Calculated properties

Within RPBE on rescaled r2SCAN geometries, the bound B–vacancy pair, with the vacancy on the P site, in molybdenum phosphide (P6̄m2) (B in 6-fold Mo coordination) (remark: not checked against measurements) is found to have a vacancy trapping energy of interstitial boron neglecting zero-point energy (positive when trapping is favorable) of 4.10 eV and a B–vacancy binding energy (relative to interstitial B, positive for attraction, with r2SCAN ZPE correction) of 4.11 eV. Within DFT-r2SCAN, the bound B–vacancy pair, with the vacancy on the N site, in ditantalum nitride (P3̄1m) (energetically preferred N site, 6 Ta in the coordination shell of B) (remark: not checked against measurements; the lowest interstitial has a host atom off its site, which may take a high barrier to reach; in the undisturbed crystal it would dissolve less, bind to vacancies more strongly and perhaps move faster) is found to have a vacancy trapping energy of interstitial boron neglecting zero-point energy (positive when trapping is favorable) of 2.19 eV and a ZPE-corrected binding energy of interstitial boron to the vacancy (positive for attraction) of 2.19 eV.